[r2SCAN] lutetium silver selenide (LuAgSe₂) (P2₁2₁2₁): atomic volume = 24 A^3/atom
[HSEsol] ordered Sn₀.₇₅Si₀.₂₅C (P-43m): calculated bandgap = 2.4 eV
[rev-vdW-DF2] CdI2-type FeBr₂, isolated sheet, number of layers: 4: work function φ = 5.4 eV
[r2SCAN] Ta, (111)-cut slab, around 13 Å in thickness: N(E) within ~0.2 eV of EF = 1.247 states/eV per atom
[PBE] Ga₂NAs (P3m1), v_As× defect, 36-atom simulation cell: average outward displacement of the defect's nearest neighbors = -0.389 Å, max. displacement of host atoms = 0.441 Å
[PBEsol] ordered In₀.₅Ga₀.₅P (P3m1), (11-20) slab, film 10.0 angstroms in thickness: IP = 5.3 eV
[PBE] wurtzite GaN (P63mc), (10-10) surface, 8.4 Å film: surface energy per unit area = 1.5 J/m^2
[PBE+D3] LiCuCl2 (P3m1), (11-20) surface, 5.8 Å film: IP = 5.3 eV